First-principles data

According to GGA-PBEsol, CdLa2SiO6 (#148) (on the lattice of MgLa2SiO6) has a static dielectric constant of 21.7.
At the vdW-DF-cx level, ZrRh2Au (#123) shows a formation energy of -0.70 eV/atom.